First-principles data

We ran PET-OMat-S (machine-learned potential) on TiTaSiGe (#8) and found that its formation energy is -0.34 eV atom⁻¹.

When the (11-20) surface of AgInTe2 (R3m) (6.6 Å film) is calculated with revPBE, the theoretical direct band gap is 0.579 eV. When bulk AgInTe2 (I-42d) is measured, the smallest direct gap is 1.12 eV (300 K, absorption).

When ThAl2(11-20) (#191) (8.8 Å slab) is calculated with DFT (PBEsol), the DOS within ~0.2 eV of EF is 0.822 states/eV per atom.

We ran DFT (PBEsol) on Sc3InAlN5(010) (#44) (9.0 Å slab) and found that its CBM depth below vacuum is 3.16 eV.